First-principles data

Formula, Symmetry, System, Theory, Remark, Result
"vacancy-compensated Fe-doped Hf0.5Zr0.5O2 in the antipolar Pbca structure, 18.8% Fe on cation sites, 4.69% V_O on O sites", -, "zero pressure, one Hf13Zr13Fe6O61 SQS", HSE06 on r²SCAN+rVV10 geometries, not checked against measurements, "ΔE_HOMO relative to the polar Pca2_1 phase, aligned at the anions 0.00 eV; conduction-band offset relative to the polar Pca21 phase (anion-aligned) 0.04 eV"
diamond cubic Si, -, "N-Pt pair (NSi–PtSi), charge 0, spin 1/2, about C1 symmetry, nucleus: Si with 4 Si at 2.35 to 2.38 Å, 3.81 Å from the atom with the most spin", HSE06, this charge is never the stable one; the isotropic part lacks core polarization, ²⁹Si A-tensor principal component of least magnitude -32.0 MHz; ²⁹Si principal hyperfine coupling constant (intermediate in magnitude) -33.3 MHz; largest-magnitude principal value of the ²⁹Si hyperfine tensor -45.2 MHz
aqueous cleavage of the Si-Si bond of SiH2-SiH2 in the ring SiH2(SiH2)4 (a cluster model of amorphous silicon) by F⁻, -, "3 additional explicit water molecules, 1 M etchant, associative mechanism", ωB97M-V/SMD//B3LYP-D4, this method missed its lab check, electronic energy of the product complex relative to the isolated reactants -98.0 kJ mol⁻¹
am-SiO2 with a surface OH concentration of 4.1 per nm², -, "C atom (in a molecule with no bond to the surface; bonded to 3 H and C) of intact adsorbed MeCHO, θ = 0.69 nm⁻²", r²SCAN+rVV10, "one small patch, and a learned potential made the glass; the surface is metastable, as it has a lower form; at best metastable, as a reacted form is lower", C-H bond length (min) 1.09 Å; maximum C–H bond length 1.10 Å; carbon–carbon bond length 1.48 Å; vertical distance above the highest heavy atom of the adsorbate-free surface -0.7 Å
anatase TiO2 with 1 Hf for Ti in 8 formula units, -, "(001) film at 0% biaxial strain, space group P-42m, the ideal anatase cell's axes a ≤ b, single domain at 0 K and fixed strain", LDA, the same calculation in r2SCAN+rVV10 missed its lab check, out-of-plane dielectric constant between fields of ±1 MV/cm 24.6; out-of-plane induced polarization at 1 MV/cm 2.09 μC/cm²; out-of-plane energy storage density at 1 MV/cm 1.04 J/cm³
the reaction Sc(acac)3(g) + 6 Al(C2H5)3(g) → Al3Sc(s) + 3 Al(C2H5)2(acac)(g) + 12 C2H4(g) + 6 H2(g), -, acac: acetylacetonate, r²SCAN+rVV10//rev-vdW-DF2, "this method missed its lab check, putting depositions too far uphill", "electronic reaction energy ΔEr 9.69 eV; thermodynamic driving force as ΔG of reaction at 200 °C, each gas at 1 bar -0.22 eV; thermodynamic driving force as ΔG of reaction at 300 °C, each gas at 1 bar -1.95 eV; thermodynamic driving force as ΔG of reaction at 400 °C, each gas at 1 bar -3.66 eV"
one adsorbed Ir atom at a close-packed step edge of Ir(100), -, -, transition-state theory on RPBE with r²SCAN+rVV10's prefactor, "the same calculation in r2SCAN+rVV10 missed its lab check on barriers; the prefactor is assumed, and may be tenfold off", "kex,down per path (T = 25 °C) 2e-07 s⁻¹; kex,down per path (T = 100 °C) 0.0013 s⁻¹; kex,down per path (T = 250 °C) 28 s⁻¹; kex,down per path (T = 400 °C) 7200 s⁻¹"
Cp adsorbed on Si-terminated MnP-type RhSi(011) (axes b < a < c), -, -, optB88-vdW//rev-vdW-DF2, the same calculation in rev-vdW-DF2 missed its lab check, formation energy with CH4(g) and H2(g) as reference states 4.95 eV
an isolated pair of neutral K and Au atoms, -, "lowest electronic state found, classical scattering by the repulsive part of the potential, by centre-of-mass energy", scalar-relativistic CCSD(T), "not checked against measurements; less sure, as one determinant describes the pair poorly", cross section for momentum transfer at an energy of 3000 eV 0.794 Å²
monoclinic HfZrO4, Pc, "C-vacancy pair (CO–VO), ordered phase of the alloy, minimum-energy defect configuration at each q", DD-r²SCAN, not checked against measurements, "relaxation volume in charge state 0 4.1 Å3; biaxial strain coefficient of the formation energy, (001) plane, tensile strain positive, charge state q = 0 18 meV/%; ∂E_form/∂ε for [100] uniaxial loading with free lateral relaxation, tensile strain positive, charge 0 101 meV/%"
rutile TiO2 supercell (16 formula units) containing 1 oxygen vacancy and 2 Al substituting for Ti, -, "lowest arrangement found, (101) film at 0% biaxial strain, space group Cm, the ideal rutile cell's axes, single domain at 0 K and fixed strain", PBEsol, "the same calculation in r2SCAN+rVV10 missed its lab check; functionals give different space groups; for one orientation of the dopants; seems to include a switch that may be irreversible; the cell is polar, so this may be a frozen ferroelectric's response; undoped rutile TiO2 comes out much too soft", "out-of-plane dielectric constant between fields of ±1 MV/cm 235; induced OOP polarization at 1 MV/cm (dielectrically stiffer sense) 10.89 μC/cm²; ESD (1 MV/cm, field normal to film, stiffer sense) 4.54 J/cm³"
tetragonal WSi2, I4/mmm, "C11b-type, under negative hydrostatic pressure", r2SCAN, -, "min. phonon freq. (6% avg. linear strain, small-supercell q-points, excl. Γ acoustic modes, imaginary if < 0) 2.12 THz; min. phonon freq. (8% avg. linear strain, small-supercell q-points, excl. Γ acoustic modes, imaginary if < 0) 1.21 THz"
bond scission of adsorbed CH3N(CH)CH2 that gives CH3NCH2* and CH* on the Al-terminated (100) surface of RuAl, -, -, harmonic transition-state theory on r²SCAN+rVV10//rev-vdW-DF2, the same calculation in rev-vdW-DF2 missed its lab check on barriers, "log10 of the forward rate constant in s⁻¹ at 200 °C 2.6; log10 of the forward rate constant in s⁻¹ at 300 °C 4.6; log10 of the forward rate constant in s⁻¹ at 400 °C 6.0; lg(k_rev/s⁻¹) at 300 °C, site-normalised, unit coverages 7.3"
low-density amorphous InGaZnO4 (5.24 g/cm³), -, "O atom (bonded to 2 In and 1 Ga; 3.88 Å from the defect) at interstitial H (charge -1; as H on metal; nearest metals In at 1.8 Å, In at 1.9 Å, Zn at 2.8 Å, Zn at 3.0 Å and Zn at 3.3 Å)", HSE06 on r²SCAN geometries, such values missed their lab check; a learned potential made the glass; usually not the lowest form at this charge; includes a lasting rearrangement of the glass, ¹⁷O quadrupole coupling constant (C_Q) 4.88 MHz
nitrogen-on-oxygen substitutional defect in amorphous indium-gallium-zinc oxide (In:Ga:Zn molar ratio of 2:1:3), -, "at an O site with original In–O bond lengths of 2.19, 2.22, 2.23 and 2.25 Å", HSE06, "a learned potential made the glass; not checked against measurements, and a related check on crystals missed; a single hole may be bound too weakly; one site in one model; includes a lasting rearrangement of the glass", correlation energy U including structural relaxation 0.00 eV
4H-SiC, P63mc, "B-O pair (B_C–O_i), lowest formation energy configuration for each q", HSE06, not checked against measurements, "transition level ε(2+/+) measured from the VBM 0.03 eV; dε(+2/+1)/dP, referenced to the VBM 3 meV/GPa; pressure coefficient of the (+2/+1) transition level relative to the conduction band, as depth below the CBM -1 meV/GPa"
gaseous ZnMe(hfac), -, name: (hexafluoroacetylacetonato)(methyl)zinc, ωB97X-D3(BJ), -, Zn partial atomic charge (Hirshfeld) 0.54 e; Hirshfeld charge of the methyl ligand -0.20 e; Hirshfeld charge on the hexafluoroacetylacetonato ligand -0.34 e
aqueous cleavage of the Ga-N bond of Ga(OH)2(H2O)-NHGa(OH)2(H2O) (a cluster model of GaN) by oxalic acid, -, "plus 3 explicit H2O, etchant conc. 1 M, route beginning with attachment of the incoming group to the metal", B3LYP-D4/C-PCM, "this method missed its lab check; rough, as its top isn't a saddle; the metal has fewer neighbors than in many solids, so may react far more easily than its film; the metal may hold too few waters; ωB97M-V's barriers on metals are below measured ones; forms with a further bridge, which can be much lower, were left out", free-energy increase ΔG at 25 °C between the two states identified by ωB97M-V as setting the barrier 74.2 kJ mol⁻¹
amorphous In2O3, -, "O atom (bonded to 4 In at 2.06 to 2.28 Å), defect-free, quenched sample 4", LAK on r²SCAN geometries, such values missed their lab check; a learned potential made the glass, ¹⁷O quadrupole coupling constant (C_Q) -2.36 MHz
Zn(C2H5)2Cl adsorbed on Ru(0001), -, -, optB88-vdW//rev-vdW-DF2, the same calculation in rev-vdW-DF2 missed its lab check, formation energy w.r.t. Zn(s) + CH4(g) + HCl(g) + H2(g) 0.78 eV
protolysis reaction Al(CH3)2Cl(g) + (CH3)2NNH2(g) → Al(CH3N(CH3)NH)(CH3)2(g) + HCl(g), -, -, ωB97X-D3(BJ), -, Al–N internuclear separation for the new bond in the first-listed product 1.84 Å; Mayer bond order (MBO) of the newly formed Al–N bond in the first product 1.35; partial atomic charge (Hirshfeld) on Al in product 1 0.50 e; length of the new hydrogen–chlorine bond in the second reaction product 1.28 Å; Mayer bond order of the new H-Cl bond in the second product 0.99
monoclinic (P21/c) HfO2 with Sc on 12.5% of the cation sites and compensating vacancies on 3.12% of the O sites, -, "clamped to the polar phase's (001) plane at +2% biaxial strain, in its own lowest orientation, one quasi-random Hf28Sc4O62 cell", LDA, not checked against measurements, "average low-frequency dielectric constant at constant strain 16.9; out-of-plane static dielectric constant at constant strain, long and twofold axes lying in the film plane 18.6; ε∞ (mean) 4.89; lowest principal static dielectric constant at constant strain 14.6; middle principal static relative permittivity at fixed strain 17.4; largest eigenvalue of the static dielectric tensor at fixed strain 18.7"
wurtzite GaN, P63mc, "Fe on Ga's site next to a vacancy of N, charge +3, spin 5/2, about C3v symmetry, nucleus: Ga with 4 N at 1.93 to 1.97 Å, 3.29 Å from the atom with the most spin, mean of 6 alike", HSE06, the isotropic part lacks core polarization, ⁶⁹Ga isotropic hyperfine coupling 9.31 MHz; axial hyperfine coupling constant b of ⁶⁹Ga (with A∥ = a + 2b) 1.32 MHz
amorphous oxide with a metal composition of In:Ga:Zn = 2:1:1, -, "O atom (bonded to 3 In and 1 Ga; 3.88 Å from the defect) at an O vacancy (charge +2; the missing O was bonded to 3 In and 1 Zn; nearest metals In at 2.2 Å, In at 2.2 Å, In at 2.4 Å, Zn at 2.9 Å and In at 3.6 Å)", r2SCAN, "not checked against measurements; a learned potential made the glass; includes a lasting rearrangement of the glass; without the cell's charged background, about 0.2 eV higher per unit of positive charge; with the core hole its sign may differ", initial-state contribution to the O 1s binding energy shift from the average over O atoms in the defect-free film -0.02 eV; initial-state O 1s core-level binding energy shift relative to the same atom in the defect-free structure 0.20 eV
"attack by H2O2, with retention of its O–O bond, that ruptures the Ga–O bond of a GaF2(H2O)-OGa(OH)2(H2O) cluster representing Ga2O3 in aqueous medium", -, "plus 3 explicit H2O, etchant conc. 1 M, route beginning with attachment of the incoming group to the metal", ωB97M-V/SMD//B3LYP-D4, "this method missed its lab check; includes the metal's uptake of water; the metal may hold too few waters; forms with a further bridge, which can be much lower, were left out", "relative Gibbs energy of the pre-reactive complex (25 °C, separated reactants as zero) -14.7 kJ mol⁻¹; first transition-state free energy referenced to the reactants at infinite separation (gallium–oxygen bond formation, 25 °C) -3.3 kJ mol⁻¹; ΔG of the intermediate vs. separated reactants (bond intact, new ligand other than H2O on the metal, 25 °C) -12.6 kJ mol⁻¹; G_rel(TS2) at 25 °C (Ga–O bond rupture, isolated reactants = 0) 34.1 kJ mol⁻¹; G(product complex) − G(separated reactants) at 25 °C 20.0 kJ mol⁻¹"
"gas-phase ligand-exchange intermediate (reactants AlCl3 + Al(CH3)3, products Al(CH3)Cl2 + Al(CH3)2Cl)", -, "singlet, with both the reactant and the product bonds", PW6B95-D3(BJ)//ωB97X-D3(BJ), not checked against measurements, "H_rel (298 K, separated reactants as zero) -129.4 kJ mol⁻¹"
the reaction Al(CH3)3Br* → Al(CH3)2Br* + CH3* on Al-terminated Al3Ta(110), -, -, harmonic transition-state theory on r²SCAN+rVV10//rev-vdW-DF2, the same calculation in rev-vdW-DF2 missed its lab check on barriers, "log10 of the forward rate constant in s⁻¹ at 200 °C 8.0; log10 of the forward rate constant in s⁻¹ at 300 °C 8.9; log10 of the forward rate constant in s⁻¹ at 400 °C 9.5; lg(k_rev/s⁻¹) at 300 °C, site-normalised, unit coverages 2.9"
cubic Sc2O3, Ia-3, "interstitial H next to interstitial H, in its lowest form at each charge", HSE06, not checked against measurements, minimum principal component of the elastic dipole tensor for q = 0 (positive = expansive) 3.0 eV; second-largest principal component of the elastic dipole tensor for charge state 0 (positive if the defect expands the lattice) 5.3 eV; maximum eigenvalue of the elastic dipole tensor Pij for q = 0 (positive = expansive) 6.2 eV
gaseous Ru(tBu-dad)⁻, -, "doublet, anion of: (1,4-di-tert-butyl-1,4-diazabutadiene)ruthenium", PBE0-D3(BJ)//ωB97X-D3(BJ), -, relative electronic energy of the quartet state (doublet = 0) 0.18 eV
cubic Rh, Fm-3m, "{100}-microfaceted close-packed step (A step) on the (111) surface, unreconstructed, monatomic step, from vicinal (223), terrace width 10.8 Å", PBEsol, the same calculation in r2SCAN+rVV10 missed its lab check, step formation energy E_step per unit cell along the step 561 meV; E_step per unit length 210.4 meV/Å
"amorphous Si3N4 film surface with NH2 and NH site densities of 4.3 and 4.3 nm⁻², respectively", -, "full inhibitor layer of (3-aminopropyl)triethoxysilane (bound by APTES → SiC9H22NO3* + H*, opening a bond of the surface), A = 1.16 nm², θ = 1.7 molecules nm⁻²", optB88-vdW//r²SCAN+rVV10, r2SCAN+rVV10 missed its lab check on layers' densities and losses; one patch of a glass that a learned potential made; sensitive to the site; the slab has a lower form; this layer may not form, layer-averaged reaction energy per molecule -1.88 eV; reaction energy of putting back the most weakly held molecule -2.22 eV
gas-phase EI fragmentation pathway FeF2(CO)3 + e⁻ → [FeF2(CO)2]⁺ + CO + 2e⁻, -, -, ωB97M-V//ωB97X-D3(BJ), not checked against measurements; a ground state's spin is unsure, 0 K thermochemical limit for the reaction 9.48 eV